First-principles data

[ωB97M-V//ωB97X-D3(BJ)] product complex of the gas-phase reaction Hf(CH3O)3Cp + HOSiH2OSiH2OH → Hf(OSiH2OSiH2OH)(CH3O)2Cp + CH3OH, singlet; second reactant: a molecular model of a pair of neighbouring silanols; surface modeled: silica (remark: not checked against measurements): enthalpy at 298 K relative to the separated reactants = -104.7 kJ/mol
[r2SCAN-D4//ωB97X-D3(BJ)] the reactant complex of the gas-phase reaction Si(OCH3)3(CH2CH2CH3) + SiH3NHSiH3 → Si(OCH3)2(N(SiH3)2)(CH2CH2CH3) + CH3OH, singlet; second reactant: a molecular model of an imide bridge; surface modeled: silicon nitride (remark: not checked against measurements): enthalpy at 298 K relative to the separated reactants = -30.0 kJ/mol
[PW6B95-D3(BJ)//ωB97X-D3(BJ)] gas-phase adduct of AlF3 with SiH4 preceding the silylation step that forms Al(SiH3)F2 and HF, multiplicity: singlet (remark: not checked against measurements): enthalpy at 298 K relative to the separated reactants = -34.7 kJ/mol
[r2SCAN-D4//ωB97X-D3(BJ)] reactant complex of the gas-phase ligand exchange Nb((CH3)3CN)(N(CH3)2)3 + AlH3 → NbH((CH3)3CN)(N(CH3)2)2 + AlH2(N(CH3)2), multiplicity: singlet (remark: not checked against measurements): enthalpy at 298 K relative to the separated reactants = -166.2 kJ/mol
[PW6B95-D3(BJ)//ωB97X-D3(BJ)] product complex of the gas-phase reaction Hf(CH3)2Cp2 + HOSiH2OSiH2OH → Hf(OSiH2OSiH2OH)(CH3)2Cp + CpH, singlet; second reactant: a molecular model of a pair of neighbouring silanols; surface modeled: silica (remark: not checked against measurements): enthalpy at 298 K relative to the separated reactants = -46.7 kJ/mol
[PW6B95-D3(BJ)//ωB97X-D3(BJ)] intermediate of the gas-phase oxygen transfer WO3 + CO → WO2 + CO2, singlet state, after bond formation but before bond cleavage (remark: not checked against measurements): enthalpy at 298 K relative to the separated reactants = -93.9 kJ/mol
[PW6B95-D3(BJ)//ωB97X-D3(BJ) (ωB97X-V for some structures)] reactant complex of the gas-phase oxidative addition MoCp(CO)(NO) + HCl → MoHCpCl(CO)(NO), multiplicity: singlet (remark: not checked against measurements): enthalpy at 298 K relative to the separated reactants = -68.4 kJ/mol
[r2SCAN-D4//ωB97X-D3(BJ)] the product complex of the gas-phase ligand exchange TiF4 + AlCl3 → TiClF3 + AlCl2F, singlet (remark: not checked against measurements): enthalpy at 298 K relative to the separated reactants = -113.6 kJ/mol
[r2SCAN-D4//ωB97X-D3(BJ)] the reactant complex of the gas-phase insertion IrF6 + SiCl2 → Ir(SiCl2F)F5, quartet (remark: not checked against measurements; strong spin-orbit coupling is left out): enthalpy at 298 K relative to the separated reactants = -185.8 kJ/mol
[PBE0-D3(BJ)//ωB97X-D3(BJ) (ωB97X-V for some structures)] post-reactive complex for MoOF4 + Al(CH3)2Cl → MoOClF3 + Al(CH3)2F (ligand exchange, gas phase), multiplicity: singlet (remark: not checked against measurements): enthalpy at 298 K relative to the separated reactants = -106.7 kJ/mol
[PW6B95-D3(BJ)//ωB97X-D3(BJ)] post-reactive complex for GaF3 + BCl3 → GaClF2 + BCl2F (ligand exchange, gas phase), multiplicity: singlet (remark: not checked against measurements): enthalpy at 298 K relative to the separated reactants = -123.9 kJ/mol
[ωB97M-V//ωB97X-D3(BJ)] intermediate of the gas-phase ligand exchange BCl3 + Al(N(CH3)2)3 → BCl2N(CH3)2 + Al(N(CH3)2)2Cl, singlet state, after bond formation but before bond cleavage (remark: not checked against measurements): enthalpy at 298 K relative to the separated reactants = -172.8 kJ/mol
[PBE0-D3(BJ)//ωB97X-D3(BJ)] product complex of the gas-phase protolysis Mo(CH2CHCH2)Cp(CO)2 + HCl → Mo(CH2CHCH2)Cl(CO)2 + CpH, multiplicity: singlet (remark: not checked against measurements): enthalpy at 298 K relative to the separated reactants = 26.8 kJ/mol
[PW6B95-D3(BJ)//ωB97X-D3(BJ)] reactant complex (RC) for the ligand-exchange reaction CuCl + SiH2Cl2 → CuH + SiHCl3 in the gas phase, multiplicity: singlet (remark: not checked against measurements): enthalpy at 298 K relative to the separated reactants = -83.3 kJ/mol
[r2SCAN-D4//ωB97X-D3(BJ)] post-reactive complex for SiF4 + Al(C2H5)3 → SiF3CH2CH3 + Al(C2H5)2F (ligand exchange, gas phase), multiplicity: singlet (remark: not checked against measurements): enthalpy at 298 K relative to the separated reactants = -124.1 kJ/mol
[PW6B95-D3(BJ)//ωB97X-D3(BJ)] product complex of the gas-phase silylation MoO2(acac)2 + Si2H6 → MoO2(SiH3)(acac) + SiH3OC(CH3)(CHC(CH3)(O)), singlet; acac: acetylacetonate (remark: not checked against measurements): enthalpy at 298 K relative to the separated reactants = 2.6 kJ/mol
[PW6B95-D3(BJ)//ωB97X-D3(BJ)] the reactant complex of the gas-phase protolysis MoCl4 + HCOOH → Mo(HCOO)Cl3 + HCl, triplet (remark: not checked against measurements): enthalpy at 298 K relative to the separated reactants = -62.0 kJ/mol
[PW6B95-D3(BJ)//ωB97X-D3(BJ)] the reactant complex of the gas-phase ligand exchange Rh(C2H4)2Cp + Al(CH3)3 → Rh(C2H4)2(CH3) + Al(CH3)2Cp, singlet (remark: not checked against measurements): enthalpy at 298 K relative to the separated reactants = -51.0 kJ/mol
[r2SCAN-D4//ωB97X-D3(BJ)] product complex of the gas-phase reaction Hf(CH3)2Cp2 + Si(NH2)4 → Hf(NHSi(NH2)3)(CH3)2Cp + CpH, singlet; second reactant: a molecular model of an amino group; surface modeled: silicon nitride (remark: not checked against measurements): enthalpy at 298 K relative to the separated reactants = 18.5 kJ/mol
[ωB97M-V//ωB97X-D3(BJ)] product-side complex on the gas-phase abstraction pathway from IrCl3 + H to IrCl2 + HCl, total spin 3/2 (remark: not checked against measurements; strong spin-orbit coupling is left out): enthalpy at 298 K relative to the separated reactants = -214.9 kJ/mol
[PW6B95-D3(BJ)//ωB97X-D3(BJ) (ωB97X-V for some structures)] initial complex formed between Ni(CO)3 and CH3CH2I in the gas phase before the oxidative-addition step that yields Ni(C2H5)I(CO)3, multiplicity: singlet (remark: not checked against measurements): enthalpy at 298 K relative to the separated reactants = -40.8 kJ/mol
[PW6B95-D3(BJ)//ωB97X-D3(BJ)] intermediate of the gas-phase reaction HN(CH3)2 + SiCl(OSiH3)3 → HCl + Si(OSiH3)3(N(CH3)2), singlet, whose only reacting bonds are the old H-N and the new Si-N; second reactant: a molecular model of a chloride; surface modeled: silica (remark: not checked against measurements): enthalpy at 298 K relative to the separated reactants = -15.9 kJ/mol
[PBE0-D3(BJ)//ωB97X-D3(BJ)] reactant complex (RC) for the ligand-exchange reaction IrF6 + Zn(C2H5)2 → Ir(C2H5)F5 + Zn(C2H5)F in the gas phase, total spin 3/2 (remark: not checked against measurements; strong spin-orbit coupling is left out): enthalpy at 298 K relative to the separated reactants = -208.7 kJ/mol
[ωB97M-V//ωB97X-D3(BJ)] pre-reactive complex of the abstraction AlF3 + SiCl3 → AlF2 + SiCl3F in the gas phase, 2S+1 = 2 (remark: not checked against measurements): enthalpy at 298 K relative to the separated reactants = -53.4 kJ/mol
[r2SCAN-D4//ωB97X-D3(BJ)] intermediate in the gas-phase exchange of ligands between Ta(CH3)3Cl2 and AlH3 to give TaH(CH3)2Cl2 and AlH2(CH3), singlet state, after bond formation but before bond cleavage (remark: not checked against measurements): enthalpy at 298 K relative to the separated reactants = -71.4 kJ/mol
[PBE0-D3(BJ)//ωB97X-D3(BJ)] gas-phase encounter complex of CH3CH2SH and Si(OH)(OSiH3)3 leading to H2O and Si(OSiH3)3(SCH2CH3), singlet; second reactant: a molecular model of a lone silanol; surface modeled: silica (remark: not checked against measurements): enthalpy at 298 K relative to the separated reactants = -31.2 kJ/mol
[PW6B95-D3(BJ)//ωB97X-D3(BJ)] the reactant complex of the gas-phase abstraction CuCl + H → Cu + HCl, doublet (remark: not checked against measurements): enthalpy at 298 K relative to the separated reactants = -120.8 kJ/mol
[r2SCAN-D4//ωB97X-D3(BJ)] reactant complex (RC) for the ligand-exchange reaction RhCl(CO)2 + AlH3 → RhH(CO)2 + AlH2Cl in the gas phase, multiplicity: singlet (remark: not checked against measurements): enthalpy at 298 K relative to the separated reactants = -151.6 kJ/mol
[PW6B95-D3(BJ)//ωB97X-D3(BJ)] the product complex of the gas-phase reaction MoCl5 + Si(OSiH3)3 → MoCl4 + SiCl(OSiH3)3, triplet; second reactant: a molecular model of an E′ centre, which is a threefold Si with an unpaired electron; surface modeled: silica (remark: not checked against measurements): enthalpy at 298 K relative to the separated reactants = -353.7 kJ/mol
[ωB97M-V//ωB97X-D3(BJ)] reactant complex (RC) for the ligand-exchange reaction WF6 + AlH(CH3)2 → WHF5 + Al(CH3)2F in the gas phase, multiplicity: singlet (remark: not checked against measurements): enthalpy at 298 K relative to the separated reactants = -16.5 kJ/mol
[PW6B95-D3(BJ)//ωB97X-D3(BJ)] the reactant complex of the gas-phase protolysis SiH2Cl2 + HN(CH3)2 → SiHCl2N(CH3)2 + H2, singlet (remark: not checked against measurements): enthalpy at 298 K relative to the separated reactants = -34.8 kJ/mol
[PW6B95-D3(BJ)//ωB97X-D3(BJ)] the reactant complex of the gas-phase reaction Hf(N(CH3)2)3Cp + SiH3NHSiH3 → Hf(N(SiH3)2)(N(CH3)2)2Cp + HN(CH3)2, singlet; second reactant: a molecular model of an imide bridge; surface modeled: silicon nitride (remark: not checked against measurements): enthalpy at 298 K relative to the separated reactants = -34.5 kJ/mol